Task: estimate the HSE06 hybrid DFT result for a (110)-oriented film of Sc2NiAl (about 9 Å thick, with magnesium in place of the outermost aluminum).
Answer: calculated band gap 0.0 eV

Q: What does DFT (PBEsol) give for hexagonal Ti4GaSn (11-20) in P-6m2, No. 187 (thickness t = 9.2 Å)?
A: The work function Φ is 4.4 eV.